Computed values

(11-20)-oriented CoAl2 surface in P-3m1, 4.1 Å slab; PBEsol; electronic density of states near the Fermi level (within about 0.2 eV) 0.876 states/eV per atom; spin polarization P close to the Fermi level -48.44 %; max. atomic spin moment m_s 1.359 μ_B
(100)-oriented TiSi surface in Cmmm, 9.0 Å slab; PBEsol; electronic density of states near the Fermi level (within about 0.2 eV) 0.767 states/eV per atom
Pb3STe2 in Fmmm; PBEsol; volume per atom 31 Å^3/atom
brannerite-type CdV2O6 in C2/m, (010) surface, 7.1 Å film; PBEsol; specific surface energy 0.7 J/m^2
NiRuSi4 in P4/mmm; PBEsol; electronic density of states near the Fermi level (within about 0.4 eV) 0.352 states/eV per atom
HfZrSi2, (100) film, about 11 Å thick (on the ordered crystal's own axes), with Sc for the outermost Zr; PBE; mean distance to the closest neighbouring atom 2.609 angstrom; thickness d from the bottommost to the topmost atom 9.109 angstrom; shortest interatomic distance between a substituted site and the remainder of the film 2.630 angstrom
ordered Ge0.5Si0.5O2 in Cmmm, bismuth at the germanium position, 1 out of 4; SCAN; computed highest occupied to lowest unoccupied eigenvalue gap 0.000 eV
rhombohedral Al4C3 in R-3m, neutral copper in an interstitial position, 28-site supercell, μ_C at the C-rich limit; PW91 (remark: doubtful: it includes the strain energy of another functional's geometry); defect formation energy 3.3 eV
ordered Si1.5Ge0.5C in I-4m2, phosphorus at the carbon position, 1 out of 10; r²SCAN; electronic density of states near the Fermi level (within about 0.4 eV) 0.177 states/eV per atom
β-Si3N4 in P63/m, neutral Si vacancy, 28-atom cell, N-rich; PBEsol; defect formation energy 9.0 eV
AlB2P3 in P3m1, Si substituting for Al, 1 in 4; PBE; substitutional energy 0.7 eV
(110)-oriented LaB6 surface in Pm-3m, 8.8 Å slab; PBE; workfunction 4.9 eV [measured: work function = 2.5 eV (single crystal, (110) face)]
Hf2ZrW3N6 in P3; PBEsol; formation energy per atom -1.1 eV atom⁻¹
ordered ZnGa0.5Al1.5O4 in R-3m; PBEsol; cell length a 5.749 angstrom; length of lattice vector c 14.24 angstrom
bcc Fe in Im-3m, (111) surface, 14.6 Å film; PBEsol; electronic density of states near the Fermi level (within about 0.2 eV) 1.073 states/eV per atom; spin polarization P close to the Fermi level 24.69 %; max. atomic spin moment m_s 2.737 μ_B
Ba3GaN3, (0001) film, about 8 Å thick (on the ordered crystal's own axes), with Al for the outermost Ga; HSE06; CBM depth below vacuum 1.9 eV